Simulation summary

1. trigonal In2AlGaN4 in P3m1: GLLB-SC calculated VBM–CBM gap 1.52 eV
2. orthorhombic Sr2Pt2Cd(100) slab in Immm, film thickness 4.5 Å: GGA-PBEsol (remark: doubtful) electronic DOS in a window of about ±0.2 eV centered on the Fermi energy 0.295 states/eV per atom
3. tetragonal ordered In0.5Al0.5N(110) slab in I-42d, film thickness 8.4 Å: GGA-PBE conduction band minimum below the vacuum level 4.36 eV
4. zircon-type HfSiO4(110) slab, film thickness 4.7 Å: HSE06@PBE calculated VBM–CBM gap 5.66 eV [expt.: bulk HfSiO4 (amorphous): band gap = 6.0 eV]
5. tetragonal ordered Si0.25Ge0.75 in P-4m2: GGA-PBE Voigt–Reuss–Hill shear modulus 51.17 GPa, modulus of elasticity (Hill average) 122.2 GPa, alloy formation energy referenced to the Fd-3m phases of silicon and germanium 17.05 meV per atom, ν (Hill average) 0.195, longitudinal acoustic velocity (polycrystalline average) 5.512 km s⁻¹, polycrystalline shear wave velocity 3.395 km s⁻¹
6. Ca2Au2Pb in P4/mbm: PBE+D3 electronic DOS in a window of about ±0.2 eV centered on the Fermi energy 0.371 states/eV per atom
7. hexagonal KCaCO3F(11-20) slab in P-6m2, film thickness 7.7 Å: vdW-DF2 conduction band minimum below the vacuum level 2.12 eV
8. orthorhombic SiO2(010) slab in Pna2_1, film thickness 10.6 Å: GGA-PBE conduction band minimum below the vacuum level 4.24 eV [expt.: SiO2 (phase not stated): electron affinity = 0.9 eV]
9. cubic YSn3 in Pm-3m: RPBE ⟨v_F⟩ 7.547 10⁵ m/s
10. rutile TiO2, point defect Nb_{Ti}, 1/8 substitution: AM05 (remark: doubtful: it includes the strain energy of another functional's geometry) substitutional energy 1.20 eV
11. zinc-blende BeS in F-43m: PET-MAD-S 1.6 (machine-learned potential) mean atomic volume 14.4 A^3/atom
12. hexagonal CaLaSn in P6_3/mmc, point defect Va_{La}×, 36-atom supercell, elemental reference states: GGA-PBE energy of formation 0.47 eV